Computed values

According to Boltzmann transport with scattering in proportion to the density of states (r2SCAN's bands fitted to HSE06's, with spin-orbit coupling), Hf2TeSe2S [P2/m] (temperature: 300, bands: hse06, doping: 20) has a Seebeck coefficient at 300 K and an electron concentration of 10²⁰ cm⁻³ with a scattering rate proportional to the density of states of -28 μV/K and a p-type Seebeck coefficient S (10²⁰ cm⁻³, 300 K, DOS-proportional scattering) of 54 μV/K.

At the Boltzmann transport with scattering in proportion to the density of states (r2SCAN's bands fitted to HSE06's, with spin-orbit coupling) level, Tl2TeS [Fmmm] (temperature: 300, bands: hse06, doping: 20) shows a Seebeck coefficient at 300 K and an electron concentration of 10²⁰ cm⁻³ with a scattering rate proportional to the density of states of -18 μV/K and a p-type Seebeck coefficient S (10²⁰ cm⁻³, 300 K, DOS-proportional scattering) of 65 μV/K.